chlorine-functionalized SiO2(101) in the α-cristobalite phase with 4.9 Cl per nm², reaction Cl* + BuSH → SBu* + HCl (BuSH = butanethiol), surface cell area 1.63 nm², p = 10 Pa by transition-state theory on ωB97M-V//r2SCAN+rVV10 (remark: r2SCAN+rVV10 missed its lab check on sticking probabilities) => Arrhenius E_a of the reaction from the adsorbed state at 250 °C 1.52 eV, log10 of the rate constant from the adsorbed state in s⁻¹ at 250 °C -3.2, log10 of the back-reaction rate constant in s⁻¹ at 250 °C 0.6, log10 of the reaction probability per impingement at T = 250 °C -16.5
W (110), bare, reaction MoCl5 → MoCl4* + Cl* at a full inhibitor layer of butylphosphonic acid (bound by BuPO3H2 → PC4H10O3* + ½ H2; 5.4 per nm²), surface cell area 1.48 nm², p = 10 Pa by transition-state theory on rev-vdW-DF2//r2SCAN+rVV10 (remark: not checked against measurements; an unconfirmed saddle; each molecule is taken to wait as the bound ion; the adsorbed precursor is ionized, so this holds only at about one per cell; with estimated vibrations) => Arrhenius E_a of the reaction from the adsorbed state at 400 °C 1.24 eV, log10 of the rate constant from the adsorbed state in s⁻¹ at 400 °C 2.1, log₁₀ of the forward reaction rate per surface site (s⁻¹) at 400 °C, back reaction ignored 1.0
Ru (0001), bare, reaction RuCpEt(CO)2 → C9H9O2Ru* + H* (by C-H scission; RuCpEt(CO)2 = dicarbonyl(cyclopentadienyl)(ethyl)ruthenium) at a full inhibitor layer of butanethiol (bound by BuSH → C4H9S* + ½ H2; 5.7 per nm²), less one molecule per cell,, surface cell area 1.57 nm², p = 10 Pa by transition-state theory on rev-vdW-DF2//r2SCAN+rVV10 (remark: not checked against measurements; an unconfirmed saddle; with estimated vibrations) => Arrhenius E_a of the reaction from the adsorbed state at 250 °C 1.39 eV, log10 of the rate constant from the adsorbed state in s⁻¹ at 250 °C -2.4, log10 of the back-reaction rate constant in s⁻¹ at 250 °C 5.9, log10 of the reaction probability per impingement at T = 250 °C -16.3
a-Si3N4 with 4.3 NH2/nm² and 4.3 NH/nm², reaction N-H* + Ru(EtCp)2 → N-Ru(EtCp)* + EtCpH (Ru(EtCp)2 = bis(ethylcyclopentadienyl)ruthenium) at a full inhibitor layer of acetic acid (bound by AcOH + NH2* → C2H3O2* + NH3; 4.3 per nm²), less one molecule per cell,, surface cell area 1.16 nm², p = 10 Pa by transition-state theory on r2SCAN+rVV10 (remark: not checked against measurements; a spectator ligand has slipped on or left its metal; an unconfirmed saddle; its edge-sharing tetrahedra may be unusually reactive; one patch of a glass that a learned potential made; the slab has a lower form; with estimated vibrations) => Arrhenius E_a of the reaction from the adsorbed state at 250 °C 3.05 eV, log10 of the first-order pre-exponential factor for reaction of the adsorbed species in s⁻¹ at 250 °C 12.9, log10 of the rate constant from the adsorbed state in s⁻¹ at 250 °C -16.5, log10 of the back-reaction rate constant in s⁻¹ at 250 °C 5.3, log10 of the reaction probability per impingement at T = 250 °C -26.4
amorphous HfO2 with 6.7 OH per nm², reaction O-H* + HfCl4 → O-HfCl3* + HCl at a full inhibitor layer of butanethiol (bound by BuSH + OH* → C4H9S* + H2O; 3.3 per nm²), less one molecule per cell,, 1.19 nm² cell, gas at 10 Pa by transition-state theory on optB88-vdW//r2SCAN+rVV10 (remark: not checked against measurements; an unconfirmed saddle; one patch of a glass that a learned potential made; with estimated vibrations) => Arrhenius E_a of the reaction from the adsorbed state at 250 °C 0.76 eV, log10 of the rate constant from the adsorbed state in s⁻¹ at 250 °C 5.8, log10 of the back-reaction rate constant in s⁻¹ at 250 °C 10.2, log10 of the reaction probability per impingement at T = 250 °C 0.0
amorphous Al2O3 with 7.2 OH per nm², reaction [C8H17S]* + Mo(CO)6 → [C8H17S]Mo(CO)5* + CO at a full inhibitor layer of 1-octanethiol (bound by OctSH + OH* → C8H17S* + H2O; 4.5 per nm²), 1.11 nm² cell, gas at 10 Pa by transition-state theory on rev-vdW-DF2//r2SCAN+rVV10 (remark: not checked against measurements; a higher saddle may lie on the way; an unconfirmed saddle; one patch of a glass that a learned potential made; the slab has a lower form; with estimated vibrations) => Arrhenius E_a of the reaction from the adsorbed state at 250 °C 2.74 eV, log10 of the rate constant from the adsorbed state in s⁻¹ at 250 °C -14.1, log10 of the reaction probability per impingement at T = 250 °C -28.5